DFT results

formula  system  theory  remark  result
F interstitial near the amorphous Al<sub>2</sub>O<sub>3</sub>/amorphous InGaZnO<sub>4</sub> interface  depth 6.3 Å in amorphous InGaZnO<sub>4</sub> measured from interface 2, bonds to 2 In in the +1 charge state and to 2 In and 1 Zn in the -1 state  r2SCAN  one site in one model; includes a wider rearrangement of the stack; involves a charge at which the stack's own anions bond to each other; the defect moves or rebonds away from this site; not converged with the cell's size; its depth differs with its charge; the same calculation in HSE06 missed its lab check  effective correlation energy U_eff at charge state 0 -0.83 eV
interstitial O near the interface of SiO<sub>2</sub> on the polar faces of 4H-SiC  0.3 Å into 4H-SiC from interface 1, Si face (0001) of 4H-SiC against SiO<sub>2</sub>, bonded to 1 C + 1 Si at charge 0 and to 4 Si at charge -2  HSE06  one site in one model; its depth differs with its charge; this method missed its lab check  effective correlation energy U_eff at charge state -1 -5.03 eV
interstitial hydrogen near the interface between Si<sub>3</sub>N<sub>4</sub> and Si(111)  depth of 1.3 Å in amorphous Si<sub>3</sub>N<sub>4</sub> from interface 2, 1 N neighbor(s) in charge state +1, 1 N neighbor(s) in charge state -1  r2SCAN  one site in one model; its rebonding leaves an atom further out short of a bond; the H stays a proton, with its electrons on the stack's own atoms; not converged with the cell's size; the same calculation in HSE06 missed its lab check  effective correlation energy U_eff at charge state 0 0.13 eV
In interstitial near the amorphous Al<sub>2</sub>O<sub>3</sub>/amorphous InGa<sub>3</sub>Zn<sub>2</sub>O<sub>8</sub> interface  depth of 4.9 Å in amorphous Al<sub>2</sub>O<sub>3</sub> from interface 2, 5 O neighbor(s) in charge state +3, 2 O neighbor(s) in charge state +1  r2SCAN  one site in one model; includes a wider rearrangement of the stack; the defect moves or rebonds away from this site; the same calculation in HSE06 missed its lab check  effective correlation energy U_eff at charge state +2 -0.19 eV
interstitial H near the interface of pseudomorphic Al0.5Ga0.5N on GaN(0001)  2.4 Å into the Al0.5Ga0.5N from interface 1, the Ga face, (0001), of GaN against Al0.5Ga0.5N, bonded to 1 N at charge +1, bonded to 1 Al + 2 Ga at charge -1  HISS  one site in one model; the same calculation in HSE06 missed its lab check  effective correlation energy U_eff at charge state 0 -1.90 eV
O-vacancy defect near the HfO<sub>2</sub>(100) (orthorhombic)/SiO<sub>2</sub> (amorphous) interface  d = 5.7 Å from interface 1 into a-SiO<sub>2</sub>, local coordination 2 × Si  TASK  one site in one model; includes a wider rearrangement of the stack; not converged with the cell's size; the same calculation in HSE06 missed its lab check  effective correlation energy U_eff at charge state 0 2.65 eV; effective correlation energy U_eff at charge state -1 0.24 eV
interstitial H near the interfaces of HfO<sub>2</sub> over SiO<sub>2</sub> on Si(001)  0.5 Å into the a-SiO<sub>2</sub> layer from interface 4 with the lower (001) face of Si, bonds to 1 O when charged +1, to 1 Si when charged -1  TASK  one site in one model; its rebonding leaves an atom further out short of a bond; its depth differs with its charge; the same calculation in HSE06 missed its lab check  effective correlation energy U_eff at charge state 0 -1.24 eV
an O vacancy near the interface of ZrO2/SiO2 on Si(001)  0.8 Å into the amorphous SiO2 from interface 3, the second interface of SiO2 with ZrO2, at a site bonded to 1 Si + 2 Zr  HISS  one site in one model; a nearby site is lower; a lower state of another sort isn't counted; not converged with the cell's size; the same calculation in HSE06 missed its lab check  effective correlation energy U_eff at charge state +1 0.13 eV
C interstitial near the amorphous Al<sub>2</sub>O<sub>3</sub>/amorphous InGaZn<sub>4</sub>O<sub>7</sub> interface  0.1 Å into the amorphous Al2O3 from interface 2, bonded to 2 O + 1 Zn at charge +3, bonded to 1 Ga + 1 O + 1 Zn at charge 0  HSE06  one site in one model; includes a wider rearrangement of the stack; the defect moves or rebonds away from this site; this method missed its lab check  effective correlation energy U_eff at charge state +2 4.23 eV; effective correlation energy U_eff at charge state +1 -1.96 eV
interstitial oxygen in amorphous gallium zinc oxide (Ga:Zn = 1:2)  at a site where it rests at charge 0 as a peroxide ion, with O bonded to Ga at 1.97 Å, Zn at 2.29 Å, and O bonded to Zn at 2.05 Å, Ga at 2.11 Å, Zn at 2.21 Å  r2SCAN  a learned potential made the glass; not checked against measurements, and a related check on crystals missed; a single hole may be bound too weakly; one site in one model  effective correlation energy U_eff -0.27 eV
interstitial O near the interface of amorphous Al2O3 on amorphous In3GaZn2O8  1.4 Å into the amorphous Al2O3 from interface 2, bonded to 1 Al + 2 O at charge +2, bonded to 3 Al + 1 In at charge -2  TASK  one site in one model; includes a wider rearrangement of the stack; the same calculation in HSE06 missed its lab check  effective correlation energy U_eff at charge state -1 -0.27 eV
Pt on Si's site near the interface of pseudomorphic Si0.75Ge0.25 on Si(001)  1.9 Å into the Si from interface 1, at a site bonded to 4 Si  TASK  one site in one model  effective correlation energy U_eff at charge state +1 0.19 eV; effective correlation energy U_eff at charge state 0 0.57 eV; effective correlation energy U_eff at charge state -1 0.37 eV
O interstitial near the amorphous HfO<sub>2</sub>/amorphous InGaZn<sub>4</sub>O<sub>7</sub> interface  0.3 Å into amorphous HfO<sub>2</sub> from interface 2, bonded to 1 O at charge +2 and to 1 Hf + 1 In + 1 Zn at charge -2  HISS  one site in one model; includes a wider rearrangement of the stack; the defect moves or rebonds away from this site; not converged with the cell's size; its depth differs with its charge; the same calculation in HSE06 missed its lab check  effective correlation energy U_eff at charge state +1 1.03 eV; effective correlation energy U_eff at charge state 0 0.75 eV
a-In-Ga-Zn-O (In:Ga:Zn = 4:1:1) containing an O_i defect  at a site where it rests at charge 0 as a peroxide ion, with O bonded to In at 2.32 Å, In at 2.35 Å, Zn at 2.49 Å, and O bonded to In at 2.24 Å, In at 2.27 Å, In at 2.62 Å  DD-PBE0  a learned potential made the glass; not checked against measurements, and a related check on crystals missed; a single hole may be bound too weakly; one site in one model; includes a lasting rearrangement of the glass  effective correlation energy U_eff -1.05 eV
Ga on Si's site near the interface of SiO2 on the polar faces of Al0.25Ga0.75N  1.2 Å into the amorphous SiO2 from interface 2, the N face, (000-1), of Al0.25Ga0.75N against SiO2, at a site bonded to 1 N + 3 O  r2SCAN  one site in one model; includes a wider rearrangement of the stack; involves a charge at which the stack's own anions bond to each other; the same calculation in HSE06 missed its lab check  effective correlation energy U_eff at charge state 0 -1.18 eV
O vacancy near the interface between amorphous SiO<sub>2</sub> and monolayer MoS<sub>2</sub>, SiO<sub>2</sub> on top  d = 3.5 Å from interface 2 into a-SiO<sub>2</sub>, local coordination 2 × Si  TASK  one site in one model; includes a wider rearrangement of the stack; not converged with the cell's size; the same calculation in HSE06 missed its lab check  effective correlation energy U_eff at charge state +1 -0.82 eV
O interstitial near the amorphous HfO<sub>2</sub>/amorphous Al<sub>2</sub>O<sub>3</sub> interface  d = 3.2 Å from interface 2 (a-HfO<sub>2</sub> side), Al_1Hf_1O_1 neighbour shell at q = +2, Al_1Hf_2 at q = -2  TASK  one site in one model; its depth differs with its charge; the same calculation in HSE06 missed its lab check  effective correlation energy U_eff at charge state -1 -0.55 eV
an O vacancy near the interface of Al2O3 on As-terminated In0.5Ga0.5As(001)  1.8 Å into the amorphous Al2O3 from interface 1, the upper As-terminated (001) face of In0.5Ga0.5As against Al2O3, at a site bonded to 4 Al  HISS  one site in one model; the same calculation in HSE06 missed its lab check  effective correlation energy U_eff at charge state -1 -0.39 eV
interstitial oxygen near the Si(001)/SiO<sub>2</sub> interface (model 3)  0.1 Å into Si, measured from interface 1, 2 Si bonds (q = 0), 2 Si bonds (q = -2)  HSE06  one site in one model; its rebonding leaves an atom further out short of a bond; this method missed its lab check  effective correlation energy U_eff at charge state -1 -2.76 eV
W vacancy near the amorphous HfO<sub>2</sub>/monolayer WSe<sub>2</sub> interface  z = 3.2 Å into the ML WSe<sub>2</sub> from interface 1, site with 6 Se nearest neighbours  HSE06+D3(BJ)  one site in one model; the carrier is trapped on other atoms nearby; the defect moves or rebonds away from this site; this method missed its lab check  effective correlation energy U_eff at charge state +1 0.47 eV; effective correlation energy U_eff at charge state 0 -0.26 eV; effective correlation energy U_eff at charge state -1 0.32 eV
a C dangling bond (backed by three C) near the interface of SiO2 on diamond(111)  0.9 Å into the diamond from interface 1  HSE06  one site in one model; this method failed its lab check on Si and SiC  effective correlation energy U_eff at charge state 0 3.20 eV
O interstitial near the amorphous ZrO<sub>2</sub>/amorphous SiO<sub>2</sub> interface  site in a-ZrO<sub>2</sub> at 0.6 Å from interface no. 1, bound to 2 O in the +2 state and to 2 Si plus 1 Zr in the -2 state  r2SCAN  one site in one model; includes a wider rearrangement of the stack; the defect moves or rebonds away from this site; not converged with the cell's size; its depth differs with its charge; the same calculation in HSE06 missed its lab check  effective correlation energy U_eff at charge state 0 0.57 eV
interstitial O at the interface between SiO<sub>2</sub> and Si<sub>0.75</sub>Ge<sub>0.25</sub>(001) strained to the Si lattice  depth of 2.4 Å in amorphous SiO<sub>2</sub> from interface 1, 2 Si neighbor(s) in charge state 0, 2 Si neighbor(s) in charge state -2  HSE06  one site in one model; the defect moves or rebonds away from this site; its depth differs with its charge; this method missed its lab check  effective correlation energy U_eff at charge state -1 0.56 eV
V_O near the HfO<sub>2</sub>/Ge(001) interface  0.2 Å into the amorphous HfO2 from interface 2, the lower (001) face of Ge against HfO2, at a site bonded to 2 Ge + 1 Hf  r2SCAN  one site in one model; includes a wider rearrangement of the stack; the same calculation in HSE06 missed its lab check  effective correlation energy U_eff at charge state -1 -0.58 eV
oxygen interstitial (O_i) in low-density amorphous InGaZnO<sub>4</sub>, density 5.53 g/cc  at a site where it rests at charge 0 as a peroxide ion, with O bonded to Zn at 2.00 Å, In at 2.16 Å, and O bonded to Zn at 2.06 Å, Zn at 2.11 Å, In at 2.28 Å  HSE06 (relaxed in HSE06)  a learned potential made the glass; not checked against measurements, and a related check on crystals missed; one site in one model; includes a lasting rearrangement of the glass  effective correlation energy U_eff -0.85 eV
P_In point defect near the interface of a coherent In<sub>0.5</sub>Ga<sub>0.5</sub>As epilayer on InP(001)  3.8-Å depth into InP relative to interface 1, bonded to 4 P atoms  HSE06  one site in one model; this method missed its lab check  effective correlation energy U_eff at charge state +1 0.10 eV; effective correlation energy U_eff at charge state 0 0.73 eV
As vacancy in the interfacial region between HfO<sub>2</sub> and the In-terminated InAs(001) substrate  5.0 Å deep in InAs, measured from interface 1 (upper cation-terminated (001) face of InAs against HfO<sub>2</sub>), 4 In neighbours  HISS  one site in one model; the defect moves or rebonds away from this site; not converged with the cell's size; the same calculation in HSE06 missed its lab check  effective correlation energy U_eff at charge state -2 -0.21 eV
near-interface N_O in an a-SiO<sub>2</sub>/a-InGaZnO<sub>4</sub> stack  layer: amorphous InGaZnO<sub>4</sub>, distance from interface 1: 2.5 Å, bonded atoms: 1 Ga + 1 In + 1 Zn  r2SCAN  one site in one model; a nearby site is lower; a lower state of another sort isn't counted; includes a wider rearrangement of the stack; not converged with the cell's size; an unsure charge correction; the same calculation in HSE06 missed its lab check  effective correlation energy U_eff at charge state +3 -0.56 eV
interstitial O in amorphous Ga-Zn oxide (Ga:Zn = 2:1)  at a site where it rests at charge 0 as a peroxide ion, with O bonded to Ga at 1.89 Å, Ga at 2.00 Å, Zn at 2.45 Å, and O bonded to Zn at 1.97 Å, Ga at 2.07 Å  HISS  a learned potential made the glass; not checked against measurements, and a related check on crystals missed; a single hole may be bound too weakly; one site in one model  effective correlation energy U_eff -1.11 eV
interstitial H near the interface of amorphous Al2O3 on ZnO(11-20)  2.7 Å into the amorphous Al2O3 from interface 1, bonded to 1 O at charge +1, bonded to 2 Al at charge -1  r2SCAN  one site in one model; not converged with the cell's size; the same calculation in HSE06 missed its lab check  effective correlation energy U_eff at charge state 0 -4.65 eV
Si vacancy near the Al<sub>2</sub>O<sub>3</sub>/4H-SiC(0001) interface  1.4 Å from the Al<sub>2</sub>O<sub>3</sub>/4H-SiC(000-1) interface (C face, interface 2), on the SiC side, site bonded to 4 C  HSE06  one site in one model; the defect moves or rebonds away from this site; includes a wider rearrangement of the stack; not converged with the cell's size; this method missed its lab check  effective correlation energy U_eff at charge state +1 -0.40 eV
H interstitial near the amorphous ZrO<sub>2</sub>/amorphous Al<sub>2</sub>O<sub>3</sub> interface  1.9 Å deep in the amorphous ZrO<sub>2</sub> measured from interface #2, number of bonds: 1 to O for charge +1 e, 2 to Zr for charge -1 e  TASK  one site in one model; the H stays a proton, with its electrons on the stack's own atoms; the same calculation in HSE06 missed its lab check  effective correlation energy U_eff at charge state 0 -1.03 eV